Computed values

[TASK] SrMg2SnH8 [P-3m1]: theoretical Eg = 2.57 eV
[LDA] ordered Si0.5Sn0.5 [P-6m2]: C44 = 27.90 GPa, VRH Poisson's ratio = 0.264, theoretical Vickers hardness (Hv, empirical model) = 5.424 GPa, polycrystalline P-wave velocity = 4.945 km s⁻¹, transverse wave speed cT in a polycrystalline solid = 2.799 km s⁻¹, Debye temperature from elastic constants = 310.5 K
[PBEsol] MgCd2ZnS4 [P3m1], +1.6% uniaxial strain along [11-20]: orientationally averaged effective hole mass (harmonic average) = 0.501 m_e, E_strained − E_unstrained = 0.890 meV per atom, uniaxial stress σ (positive in tension) = 0.854 GPa
[r2SCAN] In3P2Sb [P3m1]: polycrystalline shear modulus in the Voigt-Reuss-Hill approximation = 28.43 GPa, Young's modulus E in the Hill approximation = 73.00 GPa, C11 = 98.85 GPa, C12 = 36.70 GPa, C13 = 31.10 GPa, C33 = 111.3 GPa